Crystal, Case, Functional, Remark, (0/-2) charge transition level above the VBM of In₀.₅Ga₀.₅As [eV]
Ga dangling bond (backed by two As and one O) with an added Cl near the Al₂O₃/cation-terminated In₀.₅Ga₀.₅As(001) interface, "in the In₀.₅Ga₀.₅As layer, 0.3 Å from its lower cation-terminated (001) boundary with Al₂O₃ (interface 2)", TASK, one site in one model; one charge is only metastable; a lower structure may be missing; the passivant also bonds to other atoms; the same calculation in HSE06 missed its lab check, 1.22